rutile SnO2 (space group P42/mnm), In on Sn's site next to In on Sn's site, charge -1, spin 1/2, about Cs symmetry, nucleus: Sn with 6 O at 2.01 to 2.12 Å, 2.12 Å from the atom with the most spin by DD-PBE0 on HSE06 geometries (remark: the isotropic part lacks core polarization) → isotropic ¹¹⁹Sn hyperfine coupling a 141 MHz, axial ¹¹⁹Sn hyperfine coupling b (A∥ = a + 2b) 6.26 MHz